Within HSE06 with spin-orbit coupling where it matters, averaged at 300 K, K2SnAs2S6 [P-3] is found to have a mean hole mass in HSE06 of 2.24 mₑ. Tm2CdGe2 [P4/mbm] was studied in r2SCAN meta-GGA, where its least Grüneisen parameter of a zone-centre line above 50 cm⁻¹ equals 1.18, its highest zone-centre line's Grüneisen parameter equals 1.31, its highest zone-centre line's slope with pressure equals 3.86 cm⁻¹ per GPa, its highest vibration at Γ, without the longitudinal shift equals 251 cm⁻¹, its highest Raman-active line's slope with pressure equals 3.86 cm⁻¹ per GPa and its bulk modulus under hydrostatic pressure equals 85 GPa. europium difluoride [Fm-3m] (temperature: 300, mass of: F, mass: 79.9) was studied in Boltzmann equation in r2SCAN, with F's mass set to 79.9 (remark: without scattering by electrons or spins), where its lattice thermal conductivity along b at 300 K by the Boltzmann equation in r2SCAN, with one element's mass changed equals 4.70 W/(m K) and its lattice thermal conductivity along c at 300 K by the Boltzmann equation in r2SCAN, with one element's mass changed equals 4.70 W/(m K). cubic cadmium indium sulfide was studied in AMSET without the carriers' screening of phonons (r2SCAN's bands fitted to HSE06's, with spin-orbit coupling), where its mobility of electrons at 900 K by AMSET equals 65 cm²/(V s), its peak power factor with electrons at 900 K by AMSET equals 5.6 μW/(cm K²), its Seebeck coefficient with 10¹⁹ electrons per cm³ at 900 K by AMSET equals -216 μV/K, its peak figure of merit with electrons at 900 K for an assumed lattice equals 0.35, its mobility of electrons at 900 K by AMSET along the second-best axis equals 65 cm²/(V s) and its rate at which polar phonons scatter electrons in the pure crystal at 900 K equals 152.9 per ps. Within r2SCAN meta-GGA, K3GaS3 [P2_1/c] is found to have an electronic permittivity of 3.29, a lowest optical vibration at Γ of 50 cm⁻¹, a highest vibration at Γ, with the longitudinal shift of 381 cm⁻¹ and a mean frequency of the polar vibrations of 97 cm⁻¹. Within r2SCAN meta-GGA, Cu2CdGeTe2S2 [C2] is found to have a lattice thermal conductivity along a at 300 K by the Boltzmann equation in r2SCAN of 3.66 W/(m K), a lattice thermal conductivity along b at 300 K by the Boltzmann equation in r2SCAN of 3.78 W/(m K), a lattice thermal conductivity along c at 300 K by the Boltzmann equation in r2SCAN of 3.75 W/(m K), a free path beyond which half of the heat is carried at 300 K by the Boltzmann equation in r2SCAN of 115.0 nm, a mean lattice thermal conductivity with one isotope of each element at 300 K by the Boltzmann equation in r2SCAN of 3.70 W/(m K) and a share of the heat-carrying phonons' scattering that is by four-phonon collisions in r2SCAN at 300 K of 14.1 %. Within HSE06 with spin-orbit coupling where it matters, at 300 K, β′-molybdic oxide is found to have a density-of-states mass of the electrons in HSE06 of 1.21 mₑ. As measured, Al2O3 (R-3c) has a longitudinal speed of sound of 11.2 km/s (α), a transverse speed of sound of 6.38 km/s (α-corundum structure, polycrystal, bulk density 3.974 g/cm3) and a Debye temperature of 980 K (sapphire, single crystal, approximate value). alpha-aluminium oxide was studied in r2SCAN, from the elastic constants, where its longitudinal sound speed of a polycrystal equals 10.93 km/s, its shear sound speed of a polycrystal equals 6.43 km/s and its Debye temperature from the elastic constants equals 1038 K. Ga4SbSe3 [I4/mmm] was studied in r2SCAN+rVV10, where its density equals 6.30 g/cm³, its energy above competing phases equals 234 meV/atom, its cohesive energy equals 3.20 eV/atom and its states at Fermi level equals 0.30 per eV per atom. Within a calculation of effective masses (r2SCAN on HSE06's structure, without spin-orbit coupling), potassium tetrabromoindate [Pnna] is found to have a density-of-states mass of the electrons of 0.52 mₑ, a density-of-states mass of the holes of 4.11 mₑ, a mean hole mass of 4.74 mₑ, an electrons' least distance to the next band, among the states near their edge of 0.31 eV, an electron mass in the lightest direction of 0.48 mₑ and an electron mass in the heaviest direction of 0.58 mₑ. Lu3CuO6 [P-1] was studied in r2SCAN+U, where its bulk modulus equals 167 GPa. Fe2PdAl2B2 [Cmmm] was studied in r2SCAN meta-GGA, where its formation energy equals -0.46 eV/atom.